- clean (111) surface of palladium, F atom (bonded to 3 Pd of the surface) of the adsorbed product of the step WF6 → WF5* + F*, adsorption density 0.95 nm⁻²: PBEsol ΔSCF on r2SCAN+rVV10 geometries (remark: not checked against measurements; the product may have lower forms) ΔBE(F 1s) vs. F bonded to W in WF$_6$(g) (adsorbate-free surface work function Φ added) -5.84 eV
- beta-Si$_3$N$_4$ (0001) (clean surface), F atom (bonded to C; F-C 1.30 Å; one of 2 alike) of intact adsorbed hexafluorobutadiene, adsorption density 0.67 nm⁻²: PBEsol ΔSCF on r2SCAN+rVV10 geometries (remark: not checked against measurements; the surface is metastable, as it has a lower form; at best metastable, as a reacted form is lower; less sure, as electrons probably drifted into a level that the hole pulls down) ΔBE F 1s vs. gaseous C$_4$F$_6$ reference (F bonded to C, r(F–C) 1.31 Å) 0.16 eV
- H/Si$_{0.5}$Ge$_{0.5}$(100)-(2×1) with two H per dimer, one on each atom, F atom (in C4F6; bonded to C; F-C 1.37 Å; one of 3 alike) of reacted hexafluorobutadiene (inserted into a surface Ge-Si bond), adsorption density 0.82 nm⁻²: r2SCAN ΔSCF on r2SCAN+rVV10 geometries (remark: not checked against measurements; one random arrangement of the alloy; other products may be lower) ΔBE F 1s vs. gaseous C$_4$F$_6$ reference (F bonded to C, r(F–C) 1.31 Å) -3.41 eV, initial-state part of the F 1s shift (relative to F bonded to C in gaseous C4F6, F-C 1.31 Å) -1.51 eV, final-state (screening) part of the F 1s shift (relative to F bonded to C in gaseous C4F6, F-C 1.31 Å) -1.90 eV
- pristine RuAl(110), F atom (bonded to Al of the surface) of reacted SF4 (split into FS (on Ru), F (on Al) and 2 × F (on Al and Ru)), adsorption density 1.00 nm⁻²: r2SCAN ΔSCF on r2SCAN+rVV10 geometries (remark: not checked against measurements; other products may be lower) ΔE$_B$(F 1s) + Φ(adsorbate-free surface), relative to the average over 4 F bonded to S in gaseous SF$_4$ -5.17 eV, initial-state part of the F 1s shift (relative to F bonded to S in gaseous SF4, a mean over 4 such atoms, after adding the adsorbate-free surface's work function) -1.78 eV, final-state (screening) part of the F 1s shift (relative to F bonded to S in gaseous SF4, a mean over 4 such atoms, after adding the adsorbate-free surface's work function) -3.39 eV
- clean (110) surface of molybdenum, F atom (bonded to 3 Mo of the surface; one of 4 alike) of reacted SF4 (split into S (on Mo) and 4 × F (on Mo)), adsorption density 0.89 nm⁻²: PBEsol ΔSCF on r2SCAN+rVV10 geometries (remark: not checked against measurements; other products may be lower) ΔE$_B$(F 1s) + Φ(adsorbate-free surface), relative to the average over 4 F bonded to S in gaseous SF$_4$ -4.37 eV
- W(110) surface with a 1/2 ML (2×1) oxygen overlayer in threefold sites, F atom (in F5Mo; bonded to Mo, and to W of the surface; one of 2 alike) of reacted MoF6 (split into F5Mo (on O and W) and F (on W)), adsorption density 0.88 nm⁻²: RPBE ΔSCF on r2SCAN+rVV10 geometries (remark: not checked against measurements; other products may be lower) ΔBE(F 1s) vs. F bonded to Mo in MoF$_6$(g) (adsorbate-free surface work function Φ added) -3.53 eV
- beta-Ga$_2$O$_3$ (010) (clean surface), F atom (in F5W; bonded to W, and to Ga of the surface; F-W 2.28 Å, F-surface Ga 1.84 Å) of reacted WF6 (split into F5W (on Ga and O) and F (on Ga)), adsorption density 0.73 nm⁻²: PBEsol ΔSCF on r2SCAN+rVV10 geometries (remark: not checked against measurements; the surface is metastable, as it has a lower form; other products may be lower) F 1s binding energy shift relative to F bonded to W in gas-phase WF$_6$ -2.50 eV
- amorphous HfO2 with 6.7 OH per nm², F atom (bonded to Ti, and to Hf of the surface) of intact adsorbed TiF4, coverage 0.84 per nm²: r2SCAN ΔSCF on r2SCAN+rVV10 geometries (remark: not checked against measurements; one small patch, and a learned potential made the glass; partly dissociated, with a bond stretched by over 18%; a bond of the surface opens) F 1s binding energy shift relative to F bonded to Ti in gas-phase TiF$_4$ -3.04 eV, initial-state component of the F 1s binding energy shift with respect to F bound to Ti in gaseous TiF$_4$ -1.84 eV, final-state contribution to the F 1s core-level shift relative to F bonded to Ti in gas-phase TiF$_4$ -1.20 eV
- amorphous Al2O3 with 7.2 F per nm², F atom (bonded to C, and to Al of the surface) of intact adsorbed hexafluorobutadiene, coverage 0.90 per nm²: PBEsol ΔSCF on r2SCAN+rVV10 geometries (remark: not checked against measurements; one small patch, and a learned potential made the glass; the surface is metastable, as it has a lower form) shift in fluorine 1s binding energy from that of fluorine bonded to carbon at a distance of 1.35 Å in C$_4$F$_6$ vapour 0.92 eV
- clean (0001) surface of cobalt, F atom (in F5W; bonded to W, and to Co of the surface; F-W 2.01 Å, F-surface Co 2.09 Å; one of 2 alike) of the adsorbed product of the step WF6 → WF5* + F*, adsorption density 1.19 nm⁻²: r2SCAN ΔSCF on r2SCAN+rVV10 geometries (remark: not checked against measurements; the product may have lower forms) ΔBE(F 1s) vs. F bonded to W in WF$_6$(g) (adsorbate-free surface work function Φ added) -4.57 eV, F 1s BE shift, initial-state part (adsorbate-free surface WF added, reference: F bonded to W in gas-phase WF$_6$) -1.71 eV, electronic relaxation part of the work-function-corrected fluorine 1s XPS shift vs. F attached to W in WF$_6$ vapour (Φ of the adsorbate-free surface added) -2.86 eV
- hafnon (HfSiO$_4$), F replacing O complexed with a Si-on-Hf antisite defect, charge -1, atom: F with 1 Si at 1.62 Å and 1 Hf at 2.36 Å, part of the defect: r2SCAN ΔSCF (remark: such values missed their lab check, which had only other elements) F 1s core-level shift with respect to F_O in the +1 charge state -1.73 eV, initial-state F 1s binding-energy shift with respect to the F_O defect with charge +1 -1.73 eV, final-state contribution to the F 1s core-level shift relative to F on the O site in charge state +1 0.00 eV
- clean (111) surface of iridium, F atom (bonded to Ir of the surface; one of 3 alike) of reacted ClF3 (split into Cl (on Ir) and 3 × F (on Ir)), adsorption density 0.98 nm⁻²: RPBE ΔSCF on r2SCAN+rVV10 geometries (remark: not checked against measurements; other products may be lower) ΔE$_B$(F 1s) + Φ(adsorbate-free surface), relative to the average over 3 F bonded to Cl in gaseous ClF$_3$ -5.73 eV
- bare bixbyite In2O3(111), F atom (bonded to C; one of 6 alike) of intact adsorbed hexafluoroacetylacetone (enol), coverage 0.56 per nm²: PBEsol ΔSCF on r2SCAN+rVV10 geometries (remark: not checked against measurements) core-level F 1s binding-energy shift relative to F bonded to C in gaseous Hhfac, a mean over 6 such atoms -1.63 eV
- 4H-SiC in P6$_3$mc, hexagonal, F replacing C complexed with Mg replacing Si, 4H polytype, charge -1, on the C site with 4 Si at 1.89 Å and the Si site with 4 C at 1.89 to 1.90 Å, atom: F with 1 Si at 1.64 Å and 1 Mg at 1.90 Å, part of the defect: PBEsol ΔSCF on r2SCAN geometries (remark: such values missed their lab check, which had only other elements) F 1s core-level shift with respect to F_C in the +1 charge state -1.16 eV
- bare silicon (111) in the adatom and rest-atom (2×2) reconstruction, F atom (bonded to Si of the surface) of reacted HF (split into F (on Si) and H (on Si)), adsorption density 0.65 nm⁻²: PBEsol ΔSCF on r2SCAN+rVV10 geometries (remark: not checked against measurements; the real surface's full reconstruction is left out; other products may be lower) F 1s binding energy shift relative to F bonded to H in gas-phase HF -3.73 eV
- clean (110) surface of tantalum, F atom (bonded to 3 Ta of the surface; one of 2 alike) of reacted WF6 (split into F4W (on Ta) and 2 × F (on Ta)), adsorption density 0.81 nm⁻²: RPBE ΔSCF on r2SCAN+rVV10 geometries (remark: not checked against measurements; other products may be lower) ΔBE(F 1s) vs. F bonded to W in WF$_6$(g) (adsorbate-free surface work function Φ added) -3.13 eV
- bare h-La$_2$O$_3$(0001), F atom (bonded to 2 La of the surface) of reacted SF6 (split into F4S (on La) and 2 × F (on La)), adsorption density 0.83 nm⁻²: r2SCAN ΔSCF on r2SCAN+rVV10 geometries (remark: not checked against measurements; other products may be lower; a little less sure, as it converged slowly) F 1s binding energy shift relative to F bonded to S in gas-phase SF$_6$ -6.24 eV, final-state contribution to the F 1s core-level shift relative to F bonded to S in gas-phase SF$_6$ -2.65 eV
- hydroxylated ($\bar{1}$11) face of monoclinic-phase ZrO$_2$ bearing 4.5 bridging OH groups per square nanometer, F atom (bonded to B) of intact adsorbed BF3, adsorption density 0.75 nm⁻²: r2SCAN ΔSCF on r2SCAN+rVV10 geometries (remark: not checked against measurements; a bond of the surface opens) F 1s binding energy shift relative to F bonded to B in gas-phase BF$_3$ -3.50 eV, initial-state component of the F 1s binding energy shift with respect to F bound to B in gaseous BF$_3$ -1.60 eV, final-state contribution to the F 1s core-level shift relative to F bonded to B in gas-phase BF$_3$ -1.90 eV
- AlN(0001), with three F for every four top Al atoms, F atom (bonded to W; F-W 1.80 Å; one of 3 alike) of intact adsorbed WF6, coverage 1.00 per nm²: HSE06 ΔSCF on r2SCAN+rVV10 geometries (remark: not checked against measurements; the slab has an unscreened polarization field; a bond of the surface opens; less sure, as electrons probably drifted into a level that the hole pulls down) F 1s binding energy shift relative to F bonded to W in gas-phase WF$_6$ -0.10 eV
- hydroxylated anatase TiO$_2$(001) surface (4.7 terminal OH/nm²), F atom (bonded to Ti of the surface) of intact adsorbed ClF3, adsorption density 0.78 nm⁻²: PBEsol ΔSCF on r2SCAN+rVV10 geometries (remark: not checked against measurements; the real surface's full reconstruction is left out; partly dissociated, with a bond stretched by over 18%) F 1s binding energy shift with respect to the mean F bonded to Cl in the free ClF$_3$ molecule (3 atoms) -3.38 eV
- clean (100) surface of copper, F atom (in F3S, which has no bond to the surface; bonded to S; one of 3 alike) of reacted SF6 (split into F3S (with no bond to the surface) and 3 × F (on Cu)), adsorption density 0.99 nm⁻²: RPBE ΔSCF on r2SCAN+rVV10 geometries (remark: not checked against measurements; other products may be lower; a charge-transfer final state, so the main line may lie higher) ΔBE(F 1s) vs. F bonded to S in SF$_6$(g) (adsorbate-free surface work function Φ added) -2.94 eV
- bare Ru(0001), F atom (bonded to C; F-C 1.38 Å; one of 2 alike) of intact adsorbed hexafluorobutadiene, coverage 0.99 per nm²: RPBE ΔSCF on r2SCAN+rVV10 geometries (remark: not checked against measurements) ΔE$_B$(F 1s) + Φ(adsorbate-free surface), relative to the average over 2 F bonded to C in gaseous C$_4$F$_6$ -4.15 eV
- rutile GeO2 in P42/mnm, Al on Ge's site next to F on O's site, charge 0, atom: F with 1 Al at 1.94 Å, 2 Ge at 2.01 to 2.08 Å and 1 O at 2.40 Å, part of the defect: r2SCAN ΔSCF (remark: such values missed their lab check, which had only other elements) F 1s core-level shift with respect to F_O in the +1 charge state -0.37 eV, initial-state F 1s binding-energy shift with respect to the F_O defect with charge +1 -0.61 eV, final-state contribution to the F 1s core-level shift relative to F on the O site in charge state +1 0.24 eV
- hydroxylated wurtzite ZnO(0001), with 5.6 bridging OH per nm², F atom (bonded to Mo; accepting an H bond from O; one of 5 alike) of intact adsorbed MoF6, coverage 0.92 per nm²: HSE06 ΔSCF on r2SCAN+rVV10 geometries (remark: not checked against measurements; the slab has an unscreened polarization field; partly dissociated, with a bond stretched by over 18%; a bond of the surface opens) F 1s binding energy shift relative to F bonded to Mo in gas-phase MoF$_6$ -5.52 eV